DFT (r2SCAN) predicts that an O vacancy with 2 N in place of 2 O beside it near the interface of amorphous SiO2 on amorphous InGaZnO4 (model 2) (1.3 Å into the amorphous InGaZnO4 from interface 2) (remark: one site in one model; the glass itself may hold the carrier; the defect moves or rebonds away from this site; includes a wider rearrangement of the stack; an unsure charge correction; the same calculation in HSE06 missed its lab check) has a transition level above valence band of amorphous InGaZnO4 (+6/+5) of 0.64 eV and a transition level above valence band of amorphous InGaZnO4 (+5/0) of 0.94 eV. DFT (r2SCAN) gives N on O's site near the interface of amorphous Al2O3 on amorphous InGaZnO4 (0.6 Å into the amorphous InGaZnO4 from interface 2) (remark: one site in one model; a metastable level in HSE06; the glass itself may hold the carrier; includes a wider rearrangement of the stack; an unsure charge correction; the same calculation in HSE06 missed its lab check) a transition level above valence band of amorphous InGaZnO4 (+3/+2) of 0.83 eV. TASK gives the oxygen vacancy (V_O) with adjacent aluminum-for-hafnium substitution (2 Al for 2 Hf) near the interface of amorphous InGaZnO₄ with amorphous HfO₂ (5.7 Å from interface 1 on the amorphous HfO₂ side) (remark: one site in one model; one charge is only metastable; the glass itself may hold the carrier; the defect moves or rebonds away from this site; the same calculation in HSE06 missed its lab check) a transition level above valence band of amorphous InGaZnO4 (+1/0) of -0.08 eV.